Computed values

crystal & system & functional & remark & relaxation volume (charge -1, Fermi level at the valence band top) [Å³] & relaxation volume (charge -1, Fermi level at the conduction band bottom) [Å³] & slope of the formation energy with tensile biaxial strain in the (001) plane (charge -1, Fermi level at the valence band top) [meV/%] & slope of the formation energy with tensile strain under uniaxial stress along [100] (charge -1, Fermi level at the valence band top) [meV/%] \\
\hline
monoclinic Ga$_2$O$_3$ & O vacancy next to Zn at the Ga position (VO–ZnGa), ground-state configuration in each charge state & r²SCAN & not checked against measurements & -0.3 & -7.5 & 49 & -40 \\